DFT results

Crystal, Symmetry, System, Theory, Remark, Lattice thermal conductivity at 300 K with defect scattering from the mass difference only [W/(m·K)], Lattice thermal conductivity κL at 300 K including only the force-constant perturbation of the defect [W/(m·K)]
diamond cubic Si, Fd-3m, "Ag on Si's site, charge +1, no free-carrier scattering, 1e20 defects/cm³", HSE06 (partly with r2SCAN force constants) + T-matrix and Boltzmann transport, "the same calculation in r2SCAN missed its lab check on dopants that give free carriers; may not be converged in the phonon mesh; rough, as its electronic state depends on the k-points; rough, as an atom is too loosely held to be harmonic; the force constants are rough", 85.0, 43.2